Calculated properties

With PBE+D3(BJ), we obtain for HfWS2Te2 in P-6m2, No. 187 a cell length a of 3.498 Å and a lattice parameter c of 12.77 Å.
With DFT (PBEsol), we obtain for a (1 0 0)-oriented surface of Li2GeO3 (lithium metagermanate) in Cmc2_1, No. 36 (4.8-Å-thick slab) a γ_surf of 0.61 J/m².
With DFT (PBE), we obtain for HfZrO4 in P21 a cell length a of 5.172 Å, a unit-cell parameter b of 5.223 Å, a lattice parameter c of 5.352 Å, a mass density of 7.777 g/cc, a mean nearest-neighbor separation of 2.092 Å and a lattice angle β of the conventional cell of 99.71 deg.
Calculations on rhombohedral bismuth(III) iodide in R-3, No. 148 with PBE+D3(BJ) yield an electron effective mass m* of 0.50 m_0.
With DFT (LDA), we obtain for Sb substituting for Te in a sheet of WTe2 (under +1% of biaxial strain in its plane, 7.14% Sb) (remark: doubtful) a WF of 4.90 eV.
With DFT (PBE), we obtain for Ni9PtFe2 in P4/mmm, No. 123 a cell length a of 3.586 Å, a lattice parameter c of 10.71 Å, a mass density of 10.06 g/cc, a mean nearest-neighbor separation of 2.495 Å and a Fe–neighbour distance averaged over the 12 closest atoms of 2.509 Å.
Calculations on a Ga3In2As5(11-20) slab in R3m, No. 160 (8.4-Å-thick slab) with DFT (PBE) yield a mean nearest-neighbor separation of 2.513 Å, a slab thickness d between the centres of the outermost atoms of 7.182 Å and a shortest interatomic contact of 2.463 Å.
Calculations on Al2Ga3P3As2 in Cm, No. 8 with DFT (LDA) (remark: doubtful: it includes the strain energy of another functional's geometry) yield an E_f of -0.43 eV per atom.